First-principles data

| crystal | space group | case | theory | calculated band gap [eV] |
|---|---|---|---|---|
| MgLa2Co2 | P4/mbm | - | GGA-PBEsol | 0.00 |
| Rb2AgRhCl6 | Fm-3m | - | GGA-PBEsol | 0.47 |
| NiGeO3 (0001) | R-3 | d_slab = 18.2 Å | vdW-DF-cx | 0.49 |
| CdIn2SnAsP3 | Cm | - | HSE | 1.03 |